Computed values

Within rMS-RPBEl, HfIrPdIn intermetallic (space group F-43m) is found to have an atomic volume of 17 Å^3/atom.

Within r2SCAN meta-GGA, Mg2ZnSSe2 (space group P3m1) is found to have an atomic volume of 24 Å^3/atom.

tin platinum germanide (SnPtGe) (space group F-43m) was studied in r2SCAN meta-GGA, where its atomic volume equals 21 Å^3/atom.

strontium bismuth oxide (Sr2Bi2O7) (space group Imma) (-0.8% [001] uniaxial strain) was studied in optB88-vdW, where its atomic volume equals 16 Å^3/atom.

Within r2SCAN meta-GGA, Ag4AuSn intermetallic (space group C2) (-2.4% [001] uniaxial strain) is found to have an atomic volume of 18 Å^3/atom.

Within r2SCAN meta-GGA, pyrite-type zinc dioxide (biaxial ε_∥ = +0.5%, (110) plane) is found to have an atomic volume of 10 Å^3/atom.

zinc bismuth iodide (ZnBiI) (space group Cmcm) (+0.8% [001] uniaxial strain) was studied in DFT-LDA, where its atomic volume equals 34 Å^3/atom.

Within GGA-PBEsol, BeZn2Te3 (space group P3m1) is found to have an atomic volume of 26 Å^3/atom.